DFT results

With MACE-MPA-0 (machine-learned potential), we obtain for ordered Ga₀.₅Al₁.₅O₃ (No. 155) an energy relative to the R3 order of 7.849 meV/atom.